First-principles data

[rev-vdW-DF2] CdHgZn₃S₅ (R3m), (112̄0) face, thickness t = 7.8 Å (remark: doubtful: it includes the strain energy of another functional's geometry): E_surf = 0.45 J/m2
[DFT-PBEsol] AuCuSn₂ (P3̄m1), (112̄0) face, thickness t = 6.5 Å (remark: doubtful: it includes the strain energy of another functional's geometry): E_surf = 0.91 J/m2
[DFT-PBEsol] LaNi2B2C (I4/mmm), (100) surface, 5.6 Å film: E_surf = 1.96 J/m2
[WC] GaAs (gallium(III) arsenide), (110) face, thickness t = 6.0 Å (remark: doubtful: it includes the strain energy of another functional's geometry): E_surf = 0.72 J/m2; vs observed: surface energy = 0.76 J/m² (single crystal, (110) face, double cantilever beam)
[DFT-PBEsol] Li₅In₄ (P3̄m1), (112̄0) face, thickness t = 4.7 Å: E_surf = 0.62 J/m2
[DFT-PBEsol] LiPd₂Cu (Fm3̄m), (110) face, thickness t = 10.6 Å (remark: doubtful: it includes the strain energy of another functional's geometry): E_surf = 1.44 J/m2
[DFT (r2SCAN)] YbBiSb (Amm2), (100) face, thickness t = 11.4 Å (remark: doubtful: it includes the strain energy of another functional's geometry): E_surf = 0.56 J/m2
[DFT-PBE] PdAu (P4/nmm), (100) face, thickness t = 8.6 Å: E_surf = 1.26 J/m2
[SevenNet-0 (machine-learned potential)] Pd₂Al (Pnma), (010) face, thickness t = 8.2 Å: E_surf = 1.41 J/m2
[DFT-PBE] ordered Ge₂.₅Si₁.₅C (Cm), (010) face, thickness t = 5.5 Å: E_surf = 0.79 J/m2
[DFT (r2SCAN)] Ni2GaAs (Pmn21), (100) surface, 10.4 Å film: E_surf = 1.39 J/m2
[r²SCAN+rVV10] rock-salt ZrN (Fm-3m), (001) surface, 9.1 Å film (remark: doubtful: it includes the strain energy of another functional's geometry): E_surf = 1.90 J/m2
[rev-vdW-DF2] TiPtSi (F4̄3m), (110) face, thickness t = 10.4 Å (remark: doubtful: it includes the strain energy of another functional's geometry): E_surf = 2.34 J/m2
[RPBE] L12 TiZn₃ (Pm3̄m), (111) face, thickness t = 17.8 Å (remark: doubtful: it includes the strain energy of another functional's geometry): E_surf = 1.56 J/m2
[DFT-PBE] ZnSiP₂ (zinc silicon phosphide) (R3m), (112̄0) face, thickness t = 7.5 Å (remark: doubtful: it includes the strain energy of another functional's geometry): E_surf = 0.52 J/m2
[DFT (LDA)] PtCu₄ (R3̄m), (101̄1) face, thickness t = 9.0 Å: E_surf = 2.06 J/m2
[PET-OMat-S (machine-learned potential)] GaB₂N₃ (Imm2), (100) face, thickness t = 6.8 Å: E_surf = 1.48 J/m2
[DFT-PBEsol] In₂GaAsSb₂ (Imm2), (010) face, thickness t = 20.2 Å (remark: doubtful: it includes the strain energy of another functional's geometry): E_surf = 0.47 J/m2
[DFT-PBEsol] Ga₃P₂As (P3m1), (112̄0) face, thickness t = 3.9 Å: E_surf = 0.64 J/m2
[MACE-MPA-0 (machine-learned potential)] HfTiO4 (P21), (100) surface, 9.9 Å film: E_surf = 1.07 J/m2
[DFT-PBE] HfTi₂N₃ (I4/mmm), (110) face, thickness t = 4.3 Å (remark: doubtful: it includes the strain energy of another functional's geometry): E_surf = 1.33 J/m2
[DFT (r2SCAN)] ordered Si₁.₅Ge₀.₅C (Imm2), (100) face, thickness t = 4.8 Å (remark: doubtful: it includes the strain energy of another functional's geometry): E_surf = 1.82 J/m2
[DFT-PBEsol] AgLiCl₂ (R3̄m), (101̄0) face, thickness t = 6.5 Å: E_surf = 0.28 J/m2
[PET-OMat-S (machine-learned potential)] ZnSiN2 (R3m), (11-20) surface, 9.3 Å film: E_surf = 0.99 J/m2
[PBE+SOC] ε-hafnium dihydride (I4/mmm), (100) face, thickness t = 3.5 Å: E_surf = 1.60 J/m2
[PET-OMat-S (machine-learned potential)] CsCl-type ruthenium monosilicide, (110) face, thickness t = 8.3 Å: E_surf = 1.56 J/m2
[PBEsol+D3(BJ)] cuprite (dicopper oxide), (111) face, thickness t = 7.3 Å (remark: doubtful: it includes the strain energy of another functional's geometry): E_surf = 1.36 J/m2
[DFT (r2SCAN)] ordered Ta₀.₅Nb₀.₅C (P6̄m2), (112̄0) face, thickness t = 4.5 Å (remark: doubtful: it includes the strain energy of another functional's geometry): E_surf = 2.68 J/m2
[PET-OMAD-S (machine-learned potential)] Ta2NbC3 (Immm), (010) surface, 9.0 Å film: E_surf = 1.57 J/m2
[DFT-PBE] CdBeSeTe (P3m1), (11-20) surface, 12.5 Å film: E_surf = 0.20 J/m2
[DFT-PBEsol] rutile GeO2 (P42/mnm), (110) surface, 12.5 Å film: E_surf = 1.01 J/m2
[DFT-PBE] TiMoCu2 (Pmn21), (100) surface, 8.8 Å film: E_surf = 1.62 J/m2